Computed values

compound  symmetry  system  functional  volume per atom [Å³ per atom]
ordered Mg₀.₂₅Cd₀.₇₅O  Pmmm  +3% biaxial strain in the (001) plane  PBEsol  13